First-principles data

compound  symmetry  system  functional  median energy of optical transitions [eV]  strain energy [meV/atom]  avg. in-plane stress (+ = tension) [GPa]
RaPtCl₆  R3̄m  (0001) biaxial strain, ε = +0.75%  PBEsol  5.673  0.131  0.230